compound & space group & method & remark & magnetic moment [μ_B/atom] \\
\hline
TiTcAl2 & P4/mmm & PBEsol & - & 0.00 \\
trigonal CuCdI3 & P-31m, #162 & r²SCAN+rVV10 & - & 0.00 \\
orthorhombic Li3AgCl4 & Cmmm, #65 & r2SCAN & - & 0.00 \\
LaIrZnGe2 & P4/nmm & r2SCAN & - & 0.00 \\
trigonal Ag2MnTeO6 & P-31c, #163 & r²SCAN+U & the magnetic order is undecided & 0.00 \\
monoclinic AlVMoO7 & P2_1, #4 & r2SCAN & - & 0.00 \\
rhombohedral zirconium monobromide & R-3m, #166 & r²SCAN+rVV10 & - & 0.00 \\
BaScCu4 & P6/mmm & PBE & - & 0.00 \\
Hg2SeS3O14 & Pc & HSE06+D3 & - & 0.00 \\
hexagonal CaLaSi & P6_3/mmc, #194 & r2SCAN & - & 0.00 \\
rhombohedral TlGdO2 & R-3m, #166 & r2SCAN & - & 0.00 \\
tetragonal Ru4AlSi3 & I4/mmm, #139 & r2SCAN & - & 0.00 \\
delafossite copper gallium oxide & R-3m, #166 & r²SCAN+rVV10 & - & 0.00 \\
alpha-magnesium sulfate & - & r2SCAN & - & 0.00 \\
Nd2Ni4GeP3 & P4mm & r2SCAN & 4f moments left out & 0.00 \\
monoclinic KBa3(N3)Te3 & P2/m, #10 & r2SCAN & - & 0.00 \\
hexagonal MgAlB4 & P6/mmm, #191 & r2SCAN & - & 0.00 \\
triclinic TaS2Cl2 & P-1, #2 & r²SCAN+rVV10 & - & 0.00 \\
trigonal Mn2SCl2 & P-3m1, #164 & r²SCAN+rVV10 & - & 0.00 \\
pyrite copper disulfide & - & r2SCAN & - & 0.00 \\
trigonal ScGeSbO6 & P-31c, #163 & r2SCAN & - & 0.00 \\
CdTaF7 & Cmcm & r2SCAN & - & 0.00 \\
orthorhombic ZrTa2WC4 & Cmmm, #65 & r2SCAN & - & 0.00 \\
hexagonal AsSeI & P6_3mc, #186 & vdW-DF3-opt2 & - & 0.00 \\
orthorhombic Rb2PtAs2 & Cmcm, #63 & r²SCAN+rVV10 & - & 0.00 \\
Cu3I2Cl & Cc & r²SCAN+rVV10 & - & 0.00 \\
trigonal NaSrLaF6 & P3, #143 & r2SCAN & - & 0.00 \\
La2RhSi & Amm2 & r2SCAN & - & 0.00 \\
cubic LiPt & Pm-3m, #221 & r²SCAN+rVV10 & - & 0.00 \\
trigonal RbHo3Al10C10 & P-3m1, #164 & r2SCAN & 4f moments left out & 0.00 \\
hexagonal Rh6InGe4 & P-6m2, #187 & PBE & - & 0.00 \\
rhombohedral Sr3CaTiO6 & R-3c, #167 & r2SCAN & - & 0.00 \\